Computed values

## C18H20MnN4O6S2 [P-1]
r2SCAN+rVV10 results
calculated least direct gap: 0.94 eV

## RbPu2Br6 (rubidium plutonium bromide) [P-31m]
HSE06 hybrid DFT results
calculated least direct gap: 0.65 eV

## Li2YPuO6 (lithium yttrium plutonium oxide) [R-3]
HSE06 hybrid DFT results
calculated least direct gap: 3.37 eV

## Ba2CuTeO6 [C2/m]
HSE06 hybrid DFT results
calculated least direct gap: 3.47 eV
calculated band gap with spin-orbit coupling: 3.37 eV